Computed values

## C₉H₁₂N₆OS (P1̄)
hybrid DFT (HSE06) results
theoretical direct gap Eg^dir: 4.29 eV
bandgap calculated with spin–orbit coupling (SOC): 4.26 eV

## CoRhGe (P4/nmm)
DFT (r2SCAN) results
average Co Bader charge: 0.15 e
average Rh Bader charge: -0.33 e
average Ge Bader charge: 0.18 e

## Mn(HF2)F3 (C2/c)
r2SCAN+U+rVV10 shifted to the HSE06 gap results
refractive index n (λ → ∞): 1.66
electronic part of the relative permittivity (εel): 2.77
refractive index at a wavelength of 589 nm: 1.70
birefringence in the long-wavelength limit: 0.182
birefringence at 589 nm: 0.200
Abbe number Vd: 25

## BaSr₂PbF₈ (I4/mmm)
DFT (r2SCAN) results
r2SCAN band gap before spin-orbit correction: 5.79 eV

## Ca₂Zn₂Al (Immm)
DFT (r2SCAN) results
second-order elastic constant C11: 120 GPa
second-order elastic constant C12: 32.3 GPa
second-order elastic constant C13: 12.6 GPa
second-order elastic constant C22: 79.6 GPa
second-order elastic constant C23: 29.1 GPa
second-order elastic constant C33: 89.0 GPa

## Ba₃Au₂Al₄ (C2/m)
DFT (r2SCAN) results
Ba 5p orbital occupancy per atom: 6.0
barycentre of the filled part of the Ba 5p band referenced to the Fermi energy: -13.90 eV
Au 5d orbital occupancy per atom: 9.6
barycentre of the filled part of the Au 5d band referenced to the Fermi energy: -5.11 eV
Al 3p orbital occupancy per atom: 2.7
barycentre of the filled part of the Al 3p band referenced to the Fermi energy: -2.07 eV

## Tm2CdS4 (Fd-3m)
hybrid DFT (HSE06) results
remark: 4f levels left out
theoretical direct gap Eg^dir: 2.14 eV
measured: band gap = 2.4 eV (spinel)

## Cs₃Rb₃Zn₂O₅ (Cm)
r2SCAN shifted to the HSE06 gap results
refractive index n (λ → ∞): 1.80
electronic part of the relative permittivity (εel): 3.22
refractive index at a wavelength of 589 nm: 1.85
birefringence in the long-wavelength limit: 0.062
birefringence at 589 nm: 0.085
Abbe number Vd: 18

## MnRhTe₄ (P2/m)
r2SCAN+rVV10 results
volume: 25 Å³/atom

## Sc₅Mg₄Ti (P4/mmm)
DFT (r2SCAN) results
remark: metallic, and in good metals electrons carry most of the heat
Pugh's ratio B/G: 1.70
P-wave velocity VP: 6.01 km/s
transverse speed of sound: 3.45 km/s
average sound velocity: 3.83 km/s
Debye temperature TD: 402 K
κph,min: 0.89 W/m-K

## Sr₂CuO₂I₂ (I4/mmm)
r2SCAN+U+rVV10 results
Cu 3d orbital occupancy per atom: 9.3
centre of gravity of the occupied Cu 3d states with respect to the top of the valence band: -3.67 eV
O 2p orbital occupancy per atom: 5.3
centre of gravity of the occupied O 2p states with respect to the top of the valence band: -2.10 eV
I 5p orbital occupancy per atom: 5.6
centre of gravity of the occupied I 5p states with respect to the top of the valence band: -1.25 eV

## RbPa₃S₆ (P2₁/m)
r2SCAN+rVV10 results
volume: 26 Å³/atom